LAK gives monoclinic Mg3S2Se(010) (space group Cc) (12.2 Å slab) (remark: doubtful: it includes the strain energy of another functional's geometry) a surface energy of 0.64 J/m2.
HSE06 hybrid DFT gives tetragonal AgRh4La2Sb3 (space group P-4m2) a DOS within ~0.4 eV of EF of 0.412 states/eV per atom.
GGA-PBEsol gives MnGa2O4 (space group C2/m) (remark: not the ground state) a ΔHf of -1.67 eV per atom.
MS0 predicts that orthorhombic AgCuLu2Ba2S6 (space group Amm2) (remark: doubtful: it includes the strain energy of another functional's geometry) has a ΔHf of -1.77 eV per atom.
HSE06 hybrid DFT gives rhombohedral BiCaBaBr(10-11) (space group R-3m) (9.0 Å slab) a calculated Eg of 2.05 eV.
rVV10 predicts that a neutral Br interstitial in FeOBr (space group P2/c) (24-atom cell) (remark: doubtful) has a maximum local spin moment of 3.439 μB.
HSE06 hybrid DFT predicts that orthorhombic AlGa2Sb3(100) (space group Cmc2_1) (6.5 Å slab) has an avg. NN distance rNN of 2.641 Å, a vertical distance between the film's topmost and bottommost nuclei of 4.803 Å and a closest atom–atom distance of 2.619 Å.
HSE06 hybrid DFT gives substitutional magnesium on the sodium site (5-fold site) in triclinic Na2MnP2O7 (sodium manganese pyrophosphate) (space group P-1) (site fraction 1/8) a calculated largest spacing between adjacent energy levels near the Fermi level of 3.818 eV, a calculated energy separation between the highest filled and lowest empty states of 0.732 eV, a total spin moment per cell of 19 μB and a maximum local spin moment of 4.469 μB.
PET-OMat-S (machine-learned potential) predicts that CoAg3Cu2 (space group P3m1) has a ΔHf of 0.20 eV per atom.
HSE06 hybrid DFT gives MgRuIn2 (space group Cmcm) (remark: doubtful: it includes the strain energy of another functional's geometry) a ΔHf of -0.16 eV per atom.
r2SCAN+D3(BJ)-ATM predicts that orthorhombic AgSbS(100) (space group Pnma) (6.2 Å slab) has an ionization energy of 4.93 eV.
SevenNet-l3i5+D3(BJ) (machine-learned potential) predicts that In3Ga2AsNSb3 (space group P1) has a Hill shear modulus of 17.68 GPa, an isotropic Young's modulus in the Voigt–Reuss–Hill (VRH) scheme of 46.02 GPa, an ω_max(Γ) of the simulation cell of 379.5 cm-1, an In3Ga2N2Sb3–In3Ga2As2Sb3 mixing energy (C2 endmembers as reference) of 15.22 meV/atom, a Poisson's ratio (Voigt–Reuss–Hill average) of 0.301 and a polycrystalline P-wave velocity of 3.235 km s⁻¹.
r2SCAN meta-GGA gives a neutral Se vacancy (4-fold site) in Ti4MnSe8 (space group I-4m2) (26-atom cell, from the pure elements) (remark: doubtful) a defect formation energy of 2.05 eV.
HSE06 hybrid DFT gives monoclinic HgAg2SiSe3Te(010) (space group Cm) (4.2 Å slab) an electron affinity χ of 3.48 eV.
r2SCAN meta-GGA predicts that substitutional molybdenum on the aluminum site in 211 MAX phase vanadium aluminum carbide (site fraction 1/8) has a ΔE_sub of 1.15 eV.
r2SCAN meta-GGA gives a neutral vacant uranium site in tetragonal UPS (space group P4/nmm) (24-atom simulation cell, with respect to the elemental phases) (remark: doubtful: it includes the strain energy of another functional's geometry) a defect formation energy of 3.62 eV.
r2SCAN meta-GGA gives tetragonal NiRhMg4(100) (space group I422) (6.2 Å slab) (remark: doubtful) a DOS within ~0.2 eV of EF of 0.487 states/eV per atom.
r2SCAN meta-GGA gives substitutional beryllium on the magnesium site in tetragonal MgGeP2 (magnesium germanium phosphide) (space group I-42d) (site fraction 1/10) a lattice parameter along the a axis of 5.687 Å, a unit-cell edge length c of 10.68 Å, an average distance from the impurity site to the 4 nearest atoms of 2.271 Å and a change in average atomic volume of -2.103 %.
HSE06 hybrid DFT gives Sc3AlN2 (space group P63/mmc) a DOS within ~0.4 eV of EF of 0.261 states/eV per atom.
HSE06 hybrid DFT gives Ni substituting for Pt (site 2 of 3) in Pt5Zn (space group P4/mmm) (1 in 20) a DOS within ~0.4 eV of EF of 0.773 states/eV per atom.
SCAN+rVV10 gives trigonal ordered Si0.5Ge0.25Sn0.25 (space group P-3m1) a calculated energy separation between the highest filled and lowest empty states of 0.053 eV.
HISS gives monoclinic Bi4Sc2Ba3 (space group C2/m) a calculated Eg of 0.70 eV.
GAM predicts that the (10-10) surface of Ti2Si (space group P-62m) (5.9 Å film) has a workfunction of 3.87 eV.
LAK gives monoclinic ordered PbSe0.375S0.625 (space group P2/m) a ΔHf of -0.75 eV per atom.